DFT results

the transition state in the aqueous cleavage of the Ge-Si bond of Ge(SiH3)(OH)2-SiH3 (a cluster model of SiGe) by water, 1 further explicit water, in pure water, direct path with no adduct; at this point: Ge-O forms, Ge-Si breaks and H transfer
functional: ωB97M-V/SMD//B3LYP-D4
WBI(Ge–Si_leaving): 0.19
intrinsic atomic orbital partial charge on the central germanium atom: 1.26 e
IAO charge q(Si) of the leaving atom: -0.24 e
Wiberg bond index (WBI) for the incipient Ge–O bond: 0.50

a-In–Ga–Zn–O with cation ratio In:Ga:Zn = 3:1:1, In atom (bonded to 6 O; 3.97 Å from the defect) at an O vacancy (charge +2; the missing O was bonded to 4 In; nearest metals In at 2.2 Å, In at 2.4 Å, In at 2.5 Å, In at 2.8 Å and Zn at 3.3 Å)
functional: HSE06 on r2SCAN geometries
remark: such values missed their lab check, which had only other elements; a learned potential made the glass; includes a lasting rearrangement of the glass
QCC C_Q for In-115: 103 MHz

MoOCl₄* → MoOCl₃* + Cl* on I-precovered, Si-terminated Mo₃Si(110) (5.2 I/nm²), 1.35 nm² surface supercell
functional: optB88-vdW//rev-vdW-DF2
remark: the same calculation in rev-vdW-DF2 missed its lab check on clean surfaces' barriers; only an estimate, as no saddle converged; it binds differently on the clean surface
transition-state destabilisation relative to the clean surface, both energies referenced to the gas (positive = less stable): 1.50 eV

zincblende GeSi, Li-for-Ge substitution (LiGe)
functional: DFT-r2SCAN
d_min(Li–Ge), q = 0: 2.50 Å
magnitude of the Li displacement from its lattice site for defect charge 0: 2.26 Å

α-GaN, B–Fe complex (BGa–FeGa), charge -1, spin 2, about C1 symmetry, nucleus: Ga with 4 N at 1.91 to 2.00 Å, 3.09 Å from the atom with the most spin
functional: DFT-HSE06
remark: the isotropic part lacks core polarization
smallest-magnitude principal value of the ⁶⁹Ga hyperfine tensor: 3.94 MHz
⁶⁹Ga A-tensor eigenvalue of intermediate magnitude: 4.90 MHz
largest-magnitude principal value of the ⁶⁹Ga hyperfine tensor: 6.20 MHz

Ti₃SiC₂ (space group P6₃/mmc), Fe diffusion via vacancies, substituting for Si, as a complex with a vacant Si site
functional: optB86b-vdW on r2SCAN geometries
remark: the same calculation in r2SCAN missed its lab check; a lower path may be missing
diffusion activation energy at constant vacancy concentration: 0.85 eV

the gas-phase ligand exchange RhCl3 + Al(N(CH3)2)3 → Rh(N(CH3)2)Cl2 + Al(N(CH3)2)2Cl
functional: ωB97X-D3(BJ)
newly formed Al–Cl bond distance in product 2: 2.10 Å
Mayer bond order between the newly bonded Al and Cl atoms in the second product: 1.13
Hirshfeld charge on Al in the second product: 0.57 e

O vacancy (V_O) near the interface in La-doped HfO₂ on SiO₂ on Si(001), 0.3 Å into the amorphous SiO2 from interface 3, the second interface of SiO2 with HfO2, total charge 0, reaction: the O vacancy + H2 → 2 H on its cations
functional: r2SCAN+rVV10
remark: one path at one site in one model; not checked against measurements
forward barrier height: 0.13 eV
back-reaction barrier, Eb,rev: 1.23 eV
ΔE_rxn: -1.10 eV

the reaction AlF2* → AlF* + F* on Al-terminated NiAl(100)
functional: rev-vdW-DF2
remark: this method puts whole depositions too far uphill
ΔE of reaction with adsorbates at infinite separation: -0.36 eV

reaction Ir(C2H4)2(acac)* → Ir(C2H4)2* + acac* on Ir(111) precovered with 11.2 Al per nm², 1.61 nm² cell, acac: acetylacetonate
functional: harmonic transition-state theory on optB88-vdW//rev-vdW-DF2
remark: the same calculation in rev-vdW-DF2 missed its lab check on clean surfaces' barriers; the surface itself rearranges; an adsorbed state may be short-lived; the search may have missed a lower arrangement of the layer; DFT didn't follow the whole path; may be too fast, as any rise to the separated fragments isn't counted
log10 of the rate constant of the forward reaction in s⁻¹ at 200 °C: 8.4
log10 of the rate constant of the forward reaction in s⁻¹ at 300 °C: 9.3
log10 of the rate constant of the forward reaction in s⁻¹ at 400 °C: 9.9

a-In–Ga–Zn–O with cation ratio In:Ga:Zn = 2:3:1, O atom (bonded to 1 In and 3 Ga; 3.37 Å from the defect) at an O vacancy holding one H (charge -1; as H on metal; the missing O was bonded to 1 In, 2 Ga and 1 Zn; nearest metals In at 1.6 Å, Ga at 2.0 Å, Ga at 2.1 Å, Zn at 2.7 Å and Ga at 3.5 Å)
functional: DFT-r2SCAN
remark: not checked against measurements; a learned potential made the glass; it may ionize in a larger cell; metals trap two of the electrons, and in HSE06 such forms are almost never as stable as charge +1; without the cell's charged background, about 0.2 eV higher per unit of positive charge; with the core hole its sign may differ
initial-state O 1s core-level binding energy shift relative to the O average in the defect-free film: -0.01 eV
O 1s BE shift (initial state only, same atom, defective minus pristine): -0.32 eV

4H-SiC, Cl–Ti complex (ClC–TiSi), 4H polytype, charge 0, spin 1/2, on the quasi-cubic site of C and the quasi-cubic site of Si, about Cs symmetry, nucleus: C with 3 Si at 1.84 to 1.87 Å and 1 Ti at 1.96 Å, 1.96 Å from the atom with the most spin
functional: PBEsol on HSE06 geometries
remark: the ground state is unsure
A_iso(¹³C): -7.05 MHz
dipolar part of the ¹³C hyperfine interaction, (A∥ − A_iso)/2: 0.61 MHz
spin-up minus spin-down electron count in the atom's Voronoi cell: -0.004 electrons